First-principles data

With RPBE, we obtain for Ge diffusion along the (11-21)[1-100] symmetric tilt grain boundary in hcp Ru (remark: the same calculation in r2SCAN missed its lab check) a relative energy of substitutional Ge, referenced to the most stable Ge state there of 0.00 eV and an energy of the Ge–vacancy complex on Ru sites above the most stable Ge configuration there of 1.51 eV. With binary-encounter-Bethe (BEB) theory on G0W0 levels//ωB97X-D3(BJ), we obtain for gaseous MnH(CO)4 (name: tetracarbonylhydridomanganese) (remark: not checked against measurements) an electron-impact ionization rate constant (Maxwellian EEDF, Te = 2 eV) of 4e-16 m³/s, an electron-impact ionization rate constant (Maxwellian EEDF, Te = 3 eV) of 2.8e-15 m³/s, an electron-impact ionization rate constant (Maxwellian EEDF, Te = 5 eV) of 1.7e-14 m³/s and an electron-impact ionization rate constant (Maxwellian EEDF, Te = 10 eV) of 9.5e-14 m³/s.